Simulation summary

DFT (r2SCAN) predicts that an O atom (bonded to 3 In; 3.15 Å from the defect) at an O vacancy holding one H (charge +1; as H on metal; the missing O was bonded to 2 In, 1 Ga and 1 Zn; nearest metals Ga at 1.9 Å, Zn at 2.5 Å, In at 2.7 Å, In at 3.1 Å and In at 3.6 Å) in non-crystalline In–Ga–Zn oxide with [In]:[Ga]:[Zn] = 3:2:1 (remark: such values missed their lab check; a learned potential made the glass) has an electric quadrupole coupling constant C_Q of the O-17 nucleus of 5.50 MHz and an EFG asymmetry parameter η of 0.12.

r²SCAN+rVV10 predicts that the perovskite polymorph of AgTaO3 (space group R-3c, zero stress, pseudocubic axes with a ≤ b ≤ c) (remark: this method missed its lab check; the soft mode is very sensitive to the pseudopotentials) has a wavenumber of the soft transverse optical phonon polarised along a of 67 cm-1, a polar soft-mode frequency ωSM along b of 67 cm-1, a soft phonon frequency for polarization along c of 67 cm-1, a soft-mode fraction of the ionic dielectric constant along a of 0.33, a relative weight of the soft mode in the phonon part of the permittivity (E ∥ b) of 0.33 and a Δε_soft/ε_ion along c of 0.11.

rev-vdW-DF2 gives SiClCH3(ads) on Mo(110) (remark: this method missed its lab check; some starts fell apart, so it may be short-lived) an E_form using CH4, SiH4, HCl and H2 gases as references of -1.84 eV.

PBE0-D3(BJ)//ωB97X-D3(BJ) predicts that the dissociative attachment of a free electron to (CF3CO)2O (gas phase, products CF3C(O)OC(O)CF2⁻ and F) (parent molecule: trifluoroacetic anhydride) (remark: not checked against measurements) has a minimum energy thermochemically required for the reaction at 0 K of 2.15 eV.

rev-vdW-DF2 predicts that Ti(CH3C(CH2)CH3)CpCl2 adsorbed on Al-terminated γ-TiAl(110) (remark: this method missed its lab check) has a formation energy relative to Ti(s), CH4(g), HCl(g) and H2(g) of 4.50 eV.

r²SCAN with spin–orbit coupling predicts that B19 WIr (Pmma) (r2SCAN structure, axes b < a < c) has a vF (Fermi-surface average) of 6.19 ×10⁵ m/s.

r²SCAN with HSE06 band edges predicts that P incorporated on the Al sublattice in scandium aluminum nitride ScAl7N8 (Cm) (atomically ordered alloy, substitution at the 2a Wyckoff site, 4 neighbouring N atoms, average site–N distance 1.91 Å) (remark: a charge may not be stable; such peaks were too low in GaN) has a luminescence peak if a centre of charge -1 captures a hole radiatively of 2.99 eV.

DFT (r2SCAN) predicts that oxygen vacancy near the a-Al2O3/a-InGa3Zn2O8 interface (site with 2 Ga and 2 Zn neighbors in amorphous InGa3Zn2O8, 2.4 Å away from interface 1) (remark: one site in one model; a metastable level in HSE06; the glass itself may hold the carrier; includes a wider rearrangement of the stack; not converged with the cell's size; the same calculation in HSE06 missed its lab check) has an ε(+1/0) − E_VBM, a-InGa3Zn2O8 of 1.51 eV.

RPBE//rev-vdW-DF2 predicts that Ta((CH3)3CN)(N(CH3)2)3(NH) adsorbed on N-terminated ε-TaN(10-11) (remark: the same calculation in rev-vdW-DF2 missed its lab check) has a formation energy relative to Ta(s), CH4(g), NH3(g) and H2(g) of 8.37 eV.

PBEsol on rescaled r²SCAN geometries predicts that a freestanding NW (wire axis ∥ [111], D = 0.57 nm) of iridium (Ir) (Fm-3m) (12 atoms/cell, 300 K, I ∥ wire axis) (remark: not checked against measurements; functionals differ widely on its moments; very sensitive to the Fermi level) has a ballistic conductance of 2.32 G₀, a ballistic conductance normalised to cross-sectional area of 0.705 ×10¹⁵ S/m², a ballistic G/A as a fraction of the bulk value of 0.366, a conductivity ratio σ/σ_bulk assuming equal, constant relaxation times of 0.0881 and a ratio of majority-spin to total ballistic conductance of 44 %.

PBEsol on r²SCAN geometries predicts that interstitial N (1.7 Å into the monoclinic HfO2(010) from the electrode's outer plane; nearest its centre are N at 0.0 Å, Ti at 1.9 Å and Ti at 1.9 Å) in a stack of monoclinic HfO2(010) between TiN(001) electrodes with 3.7 more O per nm² (remark: atoms' shifts narrowly missed their lab check; one small model of the interface; includes a wider rearrangement of the stack) has a defect-induced Ti 2p BE shift without final-state effects (one atom 1.9 Å from the defect center, lower signed value of the 2 site types there) of -0.18 eV, a defect-induced Ti 2p BE shift without final-state effects (one atom 1.9 Å from the defect center, higher signed value of the 2 site types there) of 0.02 eV, a change in initial-state Hf 4f binding energy caused by the defect at one atom 2.0 Å from its centre of -0.88 eV, a change in initial-state O 1s binding energy caused by the defect at one atom 2.4 Å from its centre of -0.39 eV, a defect-induced initial-state N 1s binding-energy shift averaged over 2 atoms 2.5 Å from the defect center of -0.26 eV and a change in initial-state O 1s binding energy caused by the defect at one atom 2.5 Å from its centre of -0.12 eV.

HSE06 ΔSCF on r²SCAN geometries gives Ga incorporated on the Al sublattice neighboring interstitial H in sapphire (aluminum(III) oxide) (charge -1, atom: Ga with 1 H at 1.58 Å and 6 O at 1.95 to 2.22 Å, part of the defect) (remark: such values missed their lab check, which had only other elements) a ΔEB(Ga 2p) relative to Ga_Al (q = 0) of -0.85 eV.

LAK with a full core hole on r²SCAN geometries gives an O atom (neighbours Ga at 1.88 Å (which has 4 O), Zn at 1.99 Å (4 O), Zn at 2.11 Å (4 O), In at 2.26 Å (5 O); 1.75 Å from the defect) at an O vacancy (charge +2; the missing O was bonded to 1 In and 2 Zn; nearest metals In at 2.2 Å, Zn at 2.4 Å, Zn at 2.5 Å, Ga at 2.7 Å and Ga at 2.8 Å) in InGaZnO4 with an amorphous structure (remark: such values missed their lab check; a learned potential made the glass) an oxygen K-edge absorption threshold shift ΔE relative to the same atom in the absence of the defect of -0.18 eV and a centre-of-gravity shift of the O K-edge absorption spectrum with respect to the same atom in the defect-free cell of 0.14 eV.

B2GP-PLYP-D3(BJ)//ωB97X-D3(BJ) gives the dissociative attachment of a free electron to LuCl3 (gas phase, products LuCl2⁻ and Cl) (remark: not checked against measurements) a minimum energy thermochemically required for the reaction at 0 K of 3.41 eV.

RPBE//rev-vdW-DF2 predicts that the reaction CH3NCH2CHN(CH3)CH3* → CH3NCH2CHN(CH2)CH3* + H* on Ni/Si-terminated NiSi(111) has an Ea from the adsorbed reactant of 0.98 eV.

TASK on r²SCAN geometries predicts that InAs (space group F-43m) doped with 2.8×10²⁰ cm⁻³ Be occupying 1.56% of the In sublattice (ordered doping with neutral centers, lattice parameters constrained to undoped r2SCAN+rVV10 values, excluding spin-orbit coupling) (remark: not checked against measurements) has a hole–dopant scattering potential (rms matrix element × cell volume) for states 0.45 Å⁻¹ apart and 0.17 eV from the band edge of 18 eV Å³.

ωB97M-V//ωB97X-D3(BJ) predicts that gaseous Mo(O2CH)3 (name: tris(formato)molybdenum) has a Mo 4d character of the excess-electron orbital in the relaxed anion of 75 %, an O 2p character of the excess-electron orbital in the relaxed anion of 14 %, a Mo 5s character of the excess-electron orbital in the relaxed anion of 5 % and an RMS radius of the excess-electron orbital in the relaxed anion of 1.5 Å.

rev-vdW-DF2 gives WCl6 adsorbed on Ru(0001), with a quarter layer of O in hcp hollows (2×2) (coverage 0.99 per nm², reacted: split into WCl4 (on O and Ru) and 2 × Cl (on Ru), 2 W-Cl bonds opened) (remark: not checked against measurements) a reactive adsorption energy from the gas (negative if exothermic) of -5.45 eV.

r²SCAN+rVV10 gives the reaction Si-C + HF → Si-F + H-C of one molecule with one Si-C bond in amorphous SiOCN with 11% H (modelled as Si40O40N18C10H14) (at one 1.84 Å bond picked as typical, with the attacked Si bonded to 1 O and 3 C, and the leaving C to 2 H and 2 Si at angles of 105°, 109° and 114° to the bond) (remark: not checked against measurements; the glass is a bond-switching model) an initial-state energy (molecule next to the bond) referenced to the free gas and the bare glass of 0.51 eV.

DFT (r2SCAN) predicts that F on O's site in a stack of amorphous SiO2 between Mo(110) electrodes with 1.8 more O per nm² (3.2 Å from the electrode's outer plane at interface 1, in the amorphous SiO2, at a site bonded to 2 Mo + 1 Si, 8.9×10¹³ per cm²) (remark: one site in one model; the defect moves or rebonds away from this site; includes another atom's leaving its site; includes a wider rearrangement of the stack; not checked against measurements) has a ΔEf at the gate-electrode Fermi level, F2 and O2 molecules as references of -0.24 eV.

a collision-limit estimate on ωB97M-V//PBE0-D3(BJ) gives the gas-phase reaction Si(CH2Ph)(NMe2)3 → Si(NMe2)3 + CH2Ph (remark: not checked against measurements) an upper limit of log10 k∞ (k∞ in s⁻¹) at 200 °C of -17.5, an upper limit of log10 k∞ (k∞ in s⁻¹) at 300 °C of -10.8 and an upper limit of log10 k∞ (k∞ in s⁻¹) at 400 °C of -6.1.

rev-vdW-DF2 with HSE06 band edges gives interstitial Si in beta-gallium sesquioxide (μi = μi(pure element) for every species) (remark: a lower state may be missing; an unsure finite-size correction; not checked against measurements) a ΔHf (EF = E_VBM + Eg/2) of -2.15 eV and a stable charge state q at midgap EF of 4 e.

DFT (r2SCAN) predicts that B on Si's site next to interstitial F in 4H-SiC (P63mc) (4H polytype, charge 0, Cs symmetry, atom: the defect's B, with 1 F and 3 C as neighbours) (remark: the structure may be metastable in r2SCAN) has a maximum eigenvalue of the atom's 3×3 on-site Hessian block (all other atoms frozen) of 21.5 eV/Å², an on-site IFC (intermediate axis, other atoms fixed) of 19.5 eV/Å² and a lowest eigenvalue of the single-atom Hessian (all other atoms frozen) of 16.1 eV/Å².

DFT (r2SCAN) gives Heusler Rh2CuSn (remark: not checked against measurements) a Rh s-orbital share of the PDOS at EF of 3 %, a Rh p-orbital share of the PDOS at EF of 1 %, a Rh d-orbital share of the PDOS at EF of 77 %, a Cu s-orbital share of the PDOS at EF of 1 %, a Cu p-orbital share of the PDOS at EF of 1 % and a Cu d-orbital share of the PDOS at EF of 10 %.

DFT (r2SCAN) predicts that a CuInP2S6-type monolayer of CuInP2Se6 (in a form with no polar shift, on the polar form's lattice) (remark: not checked against measurements) has a total energy referenced to the polar configuration of 165.54 meV per 10-atom cell.

a collision-limit estimate on r²SCAN-D4//PBE0-D3(BJ) predicts that the gas-phase reaction GeCpMe3 → GeCpMe2 + Me (remark: not checked against measurements) has an upper limit of log10 k∞ (k∞ in s⁻¹) at 200 °C of -14.8, an upper limit of log10 k∞ (k∞ in s⁻¹) at 300 °C of -8.9 and an upper limit of log10 k∞ (k∞ in s⁻¹) at 400 °C of -4.8.

PBEsol on rescaled r²SCAN geometries gives Cl bound to the Ru vacancy in ruthenium monosilicide (RuSi) (Pm-3m) (6 Si and 2 Ru around the chlorine atom) (remark: not checked against measurements; the small cell strains the interstitial, raising its energy) an interstitial Cl–vacancy binding energy without zero-point correction (positive = attractive) of 4.83 eV and an Eb(Cl–vacancy) for interstitial Cl (positive = bound, incl. r²SCAN ZPE) of 4.84 eV.

one-shot HSE06 on r²SCAN+rVV10 orbitals and geometries predicts that a freestanding HfO2 membrane with (001) faces and 6 cation layers, derived from the polar oIII polymorph (Pca2_1) (polar axis along c, F⁻ added to the positive face and F substituted for O on the negative face, 2 of each per 26 Å² cell, face polarity as cut) (remark: not checked against measurements; the film left that phase as it relaxed, and what it became depends on the search; rough, as the bare film leaves this phase) has a ΔE_rxn per surface charge pair for bare slab + HF → modified slab + H2O of -2.682 eV.

r²SCAN+rVV10 gives CO precursor or reactant on a dried a-SiO2 film surface with strained, exposed Si and 1.4 free OH/nm² (molecular adsorption, coverage 0.69 nm⁻²) (remark: one small patch, and a learned potential made the glass; the surface is metastable, as it has a lower form; at best metastable, as a reacted form is lower in r2SCAN+rVV10) a closest nonbonded contact between adsorbate C and surface H of 2.20 Å and a largest adsorption-induced change in C-O bond length of -0.001 Å.

hybrid DFT (HSE06) predicts that P on Si's site next to P on Si's site in beta-Si3N4 (P63/m) (charge -1, spin 1/2, about C1 symmetry, nucleus: P with 2 N at 1.73 to 1.76 Å, part of the defect and with the most spin) (remark: this charge is never the stable one) has a Voronoi spin population of the atom of 0.577 electrons, a s-orbital spin population in the atom's PAW sphere of 0.022 electrons, a site-projected net spin of p character (PAW sphere) of 0.355 electrons and an atomic d spin population ρd (PAW sphere) of 0.012 electrons.

hybrid DFT (HSE06) gives a substitutional Zn impurity neighboring a substitutional Zn impurity in diamond cubic elemental silicon (Fd-3m) (charge 0, spin 1, about D3d symmetry, nucleus: Si with 3 Si at 2.34 to 2.36 Å and 1 Zn at 2.38 Å, with the most spin, mean of 6 alike) (remark: the ground state is unsure; probably depends on the cell's size) a Voronoi spin population of the atom of 0.117 electrons, a s-orbital spin population in the atom's PAW sphere of 0.005 electrons, a site-projected net spin of p character (PAW sphere) of 0.051 electrons and an atomic d spin population ρd (PAW sphere) of 0.002 electrons.

ωB97M-V/SMD//B3LYP-D4 with no outer waters predicts that the aqueous conversion of [Zr(NH2O)(OH)3(H2O)2] (distorted pentagonal bipyramidal, singlet, ligand bound by 1 O on N and 1 amine N) to [Zr(NH2O)(OH)3(H2O)] (trigonal prismatic, singlet, ligand bound by 1 O on N and 1 amine N) (balanced by liquid water; ligand, in any protonation state: hydroxylamine) (remark: not checked against measurements) has a standard Gibbs energy difference (products − reactants) at 25 °C of -3.5 kJ mol⁻¹.